DFT results

trigonal Zr₃Pt₂PdZn₃ [P31m, #157] by HSE03 => density of states within about 0.4 eV of the Fermi level 0.541 states/eV per atom